Simulation summary

Calculations on rhombohedral CdO2Te3Zn4 in R3m, rhombohedral with SevenNet-l3i5 (machine-learned potential) yield an energy of formation of -0.57 eV/atom.
Calculations on tetragonal IrSrTa in P4/nmm, tetragonal with PET-OMAD-S (machine-learned potential) yield an energy of formation of -0.33 eV/atom.
With DFT-PBEsol, we obtain for cubic CuHfNbTa in F-43m, cubic an energy of formation of 0.09 eV/atom.
Calculations on monoclinic Ge4MoW in C2/m, monoclinic with GAM yield an energy of formation of -0.26 eV/atom.
With PET-OMat-S (machine-learned potential), we obtain for triclinic C2CuN2S2 in P-1, triclinic (remark: doubtful: it includes the strain energy of another functional's geometry) an energy of formation of 0.20 eV/atom.
Calculations on orthorhombic Se5SnZn4 in Imm2, orthorhombic with DFT-HSE06 yield an energy of formation of -0.69 eV/atom.
With PET-OMat-S (machine-learned potential), we obtain for orthorhombic Al3GaN3Sb in Amm2, orthorhombic an energy of formation of -0.43 eV/atom.
With DFT-HSE06, we obtain for monoclinic AgMoTaW in Pm, monoclinic (remark: doubtful: it includes the strain energy of another functional's geometry) an energy of formation of 0.38 eV/atom.
Calculations on BaSrAg2P2 in P-3m1 with DFT-r2SCAN yield an energy of formation of -0.89 eV/atom.
Calculations on monoclinic Al4As4Ga4P3Sb in Pm, monoclinic with DFT-PBEsol yield an energy of formation of -0.36 eV/atom.
With DFT-r2SCAN, we obtain for rhombohedral As5GaIn6Sb2 in R3m, rhombohedral an energy of formation of -0.31 eV/atom.
With TM, we obtain for trigonal LaLiTe2 in P3m1, trigonal (remark: doubtful: the cell isn't fully relaxed) an energy of formation of -1.37 eV/atom.
Calculations on orthorhombic AlTi2 in Immm, orthorhombic with PBEsol+SOC (remark: doubtful: it includes the strain energy of another functional's geometry) yield an energy of formation of -0.30 eV/atom.
With optB88-vdW, we obtain for tetragonal Hf2Ru in I4/mmm, tetragonal (remark: doubtful: it includes the strain energy of another functional's geometry) an energy of formation of -0.52 eV/atom.
With rev-vdW-DF2, we obtain for tetragonal GeSi5Sn2 in P-42m, tetragonal (remark: doubtful: it includes the strain energy of another functional's geometry) an energy of formation of 0.14 eV/atom.
Calculations on rhombohedral Cd3STe3Zn in R3m, rhombohedral with TM yield an energy of formation of -0.37 eV/atom.
Calculations on tetragonal Al5AsN4 in I-4m2, tetragonal with PET-OMAD-S (machine-learned potential) yield an energy of formation of -1.08 eV/atom.
Calculations on GaTeH in P-1 with rVV10 yield an energy of formation of -0.20 eV/atom.
Calculations on tetragonal HfSbSc in P4/nmm, tetragonal with DFT (LDA) (remark: doubtful: it includes the strain energy of another functional's geometry) yield an energy of formation of -0.72 eV/atom.
With DFT-r2SCAN, we obtain for rhombohedral MoS6TiV2 in R3, rhombohedral an energy of formation of -1.10 eV/atom.
With DFT-HSE06, we obtain for tetragonal AgLa2Y in P4/mmm, tetragonal an energy of formation of -0.01 eV/atom.
With DFT-r2SCAN, we obtain for trigonal Ge4Si3Sn5 in P3m1, trigonal an energy of formation of 0.15 eV/atom.
With AM05, we obtain for Cd2ZnSSe2 in P3m1 (remark: doubtful: it includes the strain energy of another functional's geometry) an energy of formation of -0.60 eV/atom.
Calculations on orthorhombic Al3As2P in Cmc21, orthorhombic with DFT-PBEsol yield an energy of formation of -0.48 eV/atom.